SevenNet-0 (machine-learned potential) predicts that ScCuOSe [R-3m] has a bulk modulus B of 112 GPa.
rev-vdW-DF2 gives ZrHfSnS6 [P3m1] a bulk modulus B of 37 GPa.
DFT (r2SCAN) predicts that InCrGaF6 [C2] has a bulk modulus B of 32 GPa.
PET-OMAD-S (machine-learned potential) predicts that Pd3Al [Pm-3m] (on the lattice of Pd3Sn) has a bulk modulus B of 116 GPa.
SevenNet-0 (machine-learned potential) gives Ac2HfN2Te2 [I4/mmm] a bulk modulus B of 90 GPa.
MACE-MPA-0 (machine-learned potential) gives Mo5Cr3 [Cmmm] a bulk modulus B of 320 GPa.
MACE-MPA-0 (machine-learned potential) predicts that Lu2AsTe [P6_3/mmc] has a bulk modulus B of 61 GPa.
hybrid DFT (HSE06) predicts that MgTaRu2 [P4/mmm] has a bulk modulus B of 185 GPa.
DFT (PBEsol) predicts that MgZn3SeTe3 [P3m1] (on the lattice of MgCd3SeTe3) has a bulk modulus B of 22 GPa.
PET-OMat-S (machine-learned potential) predicts that CoNiCu3 [Cm] has a bulk modulus B of 161 GPa.
SevenNet-l3i5 (machine-learned potential) gives Zr3MnAl3Si2 [P-62m] a bulk modulus B of 122 GPa.
DFT (PBEsol) gives Hf2Mn2N [Cmmm] (on the lattice of Hf2Ti2N) a bulk modulus B of 55 GPa.
DFT (PBEsol) predicts that Al2GeTe [I-42d] (at 4 GPa) has a bulk modulus B of 71 GPa.
MACE-MPA-0 (machine-learned potential) predicts that EuPtAl2 [R-3m] has a bulk modulus B of 72 GPa.
DFT (r2SCAN) predicts that Mn5C3 [I4/mcm] (on the lattice of Mn5B3) (remark: doubtful: a control may not isolate what it is meant to, or may not be quite as described) has a bulk modulus B of 181 GPa.
EAM (force field) gives FePd2Ni [I4/mmm] a bulk modulus B of 169 GPa.
PET-OMat-S (machine-learned potential) predicts that Ga4Sb3PS4 [Cm] (remark: doubtful: it relaxed to a cell whose proportions differ from the given one's by over 8%) has a bulk modulus B of 16 GPa.
CHGNet 0.3.0 (machine-learned potential) gives Sr2NiTaO6 [Fm-3m] a bulk modulus B of 133 GPa.
PET-OMat-S (machine-learned potential) gives Y2Ag2MgGa2 [P1] (P1 order) a bulk modulus B of 67 GPa.
DFT (PBEsol) gives Y3NiAg2 [P4/mmm] a bulk modulus B of 80 GPa.
DFT (r2SCAN) predicts that Cr11Si5 [Pm-3m] (remark: doubtful) has a bulk modulus B of 142 GPa.
PET-OMAD-S (machine-learned potential) predicts that YHf2N3 [I4/mmm] has a bulk modulus B of 229 GPa.
MACE-MPA-0 (machine-learned potential) gives K2Mn2STeSe [Cm] a bulk modulus B of 18 GPa.
SevenNet-0+D3(BJ) (machine-learned potential) predicts that LiTaO2 [P6_3/mmc] has a bulk modulus B of 181 GPa.